## cubic K2ReCl6
r²SCAN+rVV10 results
electron density of states mass: 2.8 m_e
effective density of conduction states at 300 K: 1.2e+20 per cm³
distance to the next conduction band of its spin: 0.17 eV
hole mass: 1.8 m_e
hole density of states mass: 3.0 m_e
effective density of valence states at 300 K: 1.3e+20 per cm³

## Cu1 Nb1 O3 (C2/m)
r²SCAN results
electron density of states mass: 8.2 m_e
effective density of conduction states at 300 K: 5.9e+20 per cm³
distance to the next conduction band: 0.42 eV
hole mass: 16 m_e
hole density of states mass: 17 m_e
effective density of valence states at 300 K: 1.8e+21 per cm³